crystal & symmetry & system & functional & remark & result \\
\hline
adsorbate-free Rh(111) & - & C atom (bonded to H, 2 C and Hf, and to Rh of the surface) of intact adsorbed HfCp(NMe2)3, adsorption density 1.01 nm⁻² & r²SCAN+rVV10 & partly dissociated, with a bond stretched by over 18% & bond length C-H 1.12 Å; shortest bond length C-C 1.49 Å; longest bond length C-C 1.52 Å; bond length C-Hf 2.54 Å; bond length C-Rh (to the surface) 2.18 Å; height above the adsorbate-free surface's top heavy atom 2.1 Å \\
fluorinated monoclinic HfO2(001), with 7.6 bridging F per nm² & - & C atom (bonded to O and 2 C) of intact adsorbed hexafluoroacetylacetone (enol), coverage 0.95 per nm² & HSE06 ΔSCF on r²SCAN+rVV10 geometries & not checked against measurements; one of several forms of this termination; the surface is metastable, as it has a lower form; at best metastable, as a reacted form is lower & core-level C 1s binding-energy shift (relative to C bonded to O and 2 C in gaseous Hhfac, 1.23, 1.43 and 1.54 Å from its heavy neighbours) -2.25 eV \\
reconstructed amorphous Al2O3 with F & - & recoil ejection of F from the surface, F recoil perpendicular to and away from the surface, outermost site, 1 F–Al surface bond, cell area 1.11 nm², 0 K & RPBE on r²SCAN geometries & not checked against measurements; a learned potential made the glass & frozen-atom removal energy (to take neutral F far away with every atom frozen) 6.77 eV \\
ordered Hf0.5Zr0.5O2 & #7 & pair made of nitrogen substituting for oxygen and scandium substituting for hafnium, polar orthorhombic phase, Hf and Zr in alternate (001) planes, charge +1, spin 1/2, on the O site with 2 Hf and 1 Zr at a mean 2.11 Å, about C1 symmetry, nucleus: N with 1 O at 1.39 Å, 1 Sc at 2.08 Å and 1 Zr at 2.21 Å, part of the defect and with the most spin & HSE & - & principal ¹⁴N hyperfine value (smallest in size) -9.39 MHz; principal ¹⁴N hyperfine value (middle in size) -12.0 MHz; principal ¹⁴N hyperfine value (largest in size) 108 MHz; core-polarization part of the isotropic ¹⁴N hyperfine coupling -39.7 MHz \\
ZnInGaO4 & #160 & strontium substituting for indium, ordered cell, defect charge -1 & PBEsol (partly with r²SCAN force constants) + T-matrix & not checked against measurements; the defect's scattering is probably a little low; a charged defect's resonance can depend on the cell's size; the real, disordered material conducts heat much less well & lowest resonant phonon-scattering frequency (sharp or broad, from the scattering phase shifts) 1.9 THz \\
4H-SiC & - & pair made of fluorine substituting for carbon and a carbon monovacancy, kk configuration on C sites, total magnetic moment 0 μ_B for q = +1 and 1 μ_B for q = 0, metastable configuration for q = +1 & HISS & such values missed their lab check & relaxation energy (charge +1, from the geometry of charge 0) 0.78 eV; relaxation energy (charge 0, from the geometry of charge +1) 0.67 eV \\
manganese on Si sites in the tetragonal MoSi2(110) / Ti-terminated TiN(111) coincidence interface & - & solute on an Si site, 3.4 Å from the interface, 0.71 nm²/solute, 4:9 matched surface cells, rotated 0.1°, TiN strained by 0.9%/0.6% & r²SCAN & not checked against measurements; an idealized interface, with no sites tried inside the TiN & segregation energy from a substitutional site in bulk MoSi2 (negative if bound) 0.07 eV \\
bare zinc-blende ZnS(110) & - & C atom (bonded to 2 C and N) of intact adsorbed aniline, adsorption density 0.82 nm⁻² & r²SCAN+rVV10 & - & shortest bond length C-C 1.39 Å; longest bond length C-C 1.40 Å; bond length C-N 1.43 Å; height above the adsorbate-free surface's top heavy atom 2.1 Å \\